First-principles data

When a surface Ni atom (bonded to 4 Si, and to C of the adsorbate; 0.1 Å below the adsorbate-free surface's top heavy atom) beside intact adsorbed CF on bare NiSi(010), in the setting Pnma, whose b is the shortest axis (coverage 0.89 per nm²) is calculated with PBEsol ΔSCF on r²SCAN+rVV10 geometries (remark: its lab check passed, but had no case like this; the thin slab distorts; the surface is metastable, as it has a lower form; a bond of the surface opens), the Ni 2p3/2 binding energy shift relative to the substrate peak is -0.65 eV.